According to HSE06, a neutral Pt-on-Si antisite (site 2 of 2) in LaThPt4Si4 (C2/m) (30-atom cell) has an average DOS within approximately ±0.4 eV of the Fermi level of 0.399 states/eV per atom. At the r²SCAN level, a Mg atom occupying a Hg lattice site (MgHg) in Hg2 Rh1 (P4/mmm) (1 in 16) shows an average DOS within approximately ±0.4 eV of the Fermi level of 0.382 states/eV per atom. According to r2SCAN+SOC, an Ag atom occupying a Cu lattice site (AgCu) in Cu1 Ir4 (I4/m) (1 in 8) has an average DOS within approximately ±0.4 eV of the Fermi level of 0.899 states/eV per atom. At the PBEsol level, a Sc atom occupying a Hf lattice site (ScHf) in Hf1 Si1 W1 (Pnma) (1 in 8) shows an average DOS within approximately ±0.4 eV of the Fermi level of 0.366 states/eV per atom. According to HSE06, Cu substituting for Ru in Ru2Al3 (I4/mmm) (1 in 10) has an average DOS within approximately ±0.4 eV of the Fermi level of 0.179 states/eV per atom. At the MS-B86bl level, neutral interstitial Al ($\mathrm{Al_{i}}$) in Al5 Ru1 (I4/mcm) (24-atom cell) shows an average DOS within approximately ±0.4 eV of the Fermi level of 0.403 states/eV per atom. According to PBEsol, Ag1 In1 Y4 (P4/mmm) has an average DOS within approximately ±0.4 eV of the Fermi level of 1.188 states/eV per atom. According to r²SCAN, a neutral vacant Ga site (VGa) (next to 4 Ag, 6 Ga and 2 Mg) in Ag2 Ga5 Mg1 (Pbam) (32-atom cell) has an average DOS within approximately ±0.4 eV of the Fermi level of 0.305 states/eV per atom. At the LDA level, Co1 In5 Sc1 (P4/mmm) shows an average DOS within approximately ±0.4 eV of the Fermi level of 0.443 states/eV per atom. According to GAM, Al5 Mo1 Ti2 (P4/mmm) has an average DOS within approximately ±0.4 eV of the Fermi level of 0.743 states/eV per atom. At the PBEsol level, Ag8 Ga2 In1 (Cm) shows an average DOS within approximately ±0.4 eV of the Fermi level of 0.280 states/eV per atom and an enthalpy of mixing ΔH$_{mix}$ from the C2/m end members Ag$_8$In$_3$ and Ag$_8$Ga$_3$ of 4.039 meV atom⁻¹. According to MN15-L, neutral antisite La on the Pd sublattice (LaPd) (5-fold site) in Al1 La2 Pd3 Si4 (P-4m2) (30-atom cell) has an average DOS within approximately ±0.4 eV of the Fermi level of 0.387 states/eV per atom. At the HSE12s level, C1 Si7 Sn8 (P1) shows an average DOS within approximately ±0.4 eV of the Fermi level of 0.092 states/eV per atom. According to N12-SX, neutral antisite Sc on the Mg sublattice (ScMg) in Cu4 Mg1 Sc1 (F-43m) (48-atom cell) has an average DOS within approximately ±0.4 eV of the Fermi level of 0.378 states/eV per atom. According to r2SCAN+SOC, Lu substituting for Y in LaYGe3 (C2/c) (1 in 6) has an average DOS within approximately ±0.4 eV of the Fermi level of 0.488 states/eV per atom. At the r²SCAN level, Ta3W2Al6 (Cmmm) shows an average DOS within approximately ±0.4 eV of the Fermi level of 0.451 states/eV per atom.